With vdW-DF2, we obtain for (2,4-dimethylpentadienyl)(ethylcyclopentadienyl)ruthenium adsorbed on bare Co(0001) (coverage 0.68 per nm², intact) (remark: partly dissociated, with a bond stretched by over 18%; at best metastable, as a reacted form is lower in r2SCAN+rVV10) a shortest interfacial Ru-Co bond, adsorbate Ru to substrate Co of 2.62 Å.